First-principles data

## slab model of the orthorhombic Pca21 HfO₂ (001) surface (free-standing, 6 cation layers), polarization along c, 1 F⁻ adsorbed on the positive surface and 1 O replaced by F on the negative surface per 26 Å² cell
one-shot HSE06 on r2SCAN+rVV10 orbitals and geometries results
remark: not checked against measurements; the k-mesh can miss a band edge
ionization potential of the positively poled surface: 7.19 eV
ionization potential of the negatively polarized surface: 8.17 eV
E_vac − E_CBM at the positive polar face: 2.01 eV
electron affinity (EA) on the face with negative polarisation charge: 2.99 eV
calculated band gap (counting any surface states): 5.18 eV

## free-standing (011) slab of monoclinic (P21/c) Hf₀.₅Zr₀.₅O₂ with 8 cation layers, alternating Hf/Zr layers, coverage of 1 H₂O per 38 Å² surface cell on each side
r2SCAN+rVV10 results
remark: not checked against measurements; sensitive to the arrangement of H; the k-mesh can miss a band edge
mean IE of the two faces: 6.17 eV
average electron affinity (EA) of the top and bottom surfaces: 1.79 eV
calculated band gap (counting any surface states): 4.38 eV

## slab model of the orthorhombic Pca21 ZrO₂ (001) surface (free-standing, 6 cation layers), polar c axis, 1×2 supercell, 1 F⁻ adsorbed on the positive surface and as many O replaced by F on the negative surface per 53 Å² cell
HSE06 on r2SCAN+rVV10 geometries results
remark: not checked against measurements; the k-mesh can miss a band edge
ionization potential of the positively poled surface: 8.94 eV
ionization potential of the negatively polarized surface: 8.41 eV
E_vac − E_CBM at the positive polar face: 3.81 eV
electron affinity (EA) on the face with negative polarisation charge: 3.28 eV
calculated band gap (counting any surface states): 5.13 eV

## free-standing (100)-oriented anatase TiO₂ film (I41/amd, 7 cation layers thick), bare surfaces
one-shot HSE06 on r2SCAN+rVV10 orbitals and geometries results
remark: not checked against measurements; the k-mesh can miss a band edge
mean IE of the two faces: 8.04 eV